ScNbN2 (P63/mmc): theory against experiment

### Lattice constant a
| source | value | notes |
|---|---|---|
| measured | 3.063 Å | ScMN2-type (inverse MAX phase), powder X-ray diffraction |
| r2SCAN meta-GGA | 3.072 Å | calculated |

### Lattice constant c
| source | value | notes |
|---|---|---|
| measured | 10.57 Å | ScMN2-type (inverse MAX phase), powder X-ray diffraction |
| r2SCAN meta-GGA | 10.61 Å | calculated |